Calculations on the reaction C4H12NSi* → CH3* + C3H9NSi* at a full inhibitor layer of bis(dimethylamino)dimethylsilane (bound by SiMe2(NMe2)2 → SiC4H12N* + C2H6N*; 1.1 per nm²) on clean TiN (100) facet (supercell area of 1.78 nm²) with RPBE//r²SCAN+rVV10 (remark: r2SCAN+rVV10 missed its lab check on layers' densities and losses) yield an activation barrier of 1.90 eV.
Calculations on the reaction MoO2Cl2 → MoO2Cl* + Cl* on aminated monoclinic HfO2(001), with 3.8 bridging NH2 and 3.8 bridging OH per nm² (1.06 nm² cell) with r²SCAN+rVV10 (remark: this method missed its lab check on barriers; a lower path may exist; the slab has a lower form) yield an activation barrier (from the adsorbed state) of 0.77 eV and a transition-state energy (relative to the separated reactants) of -1.15 eV.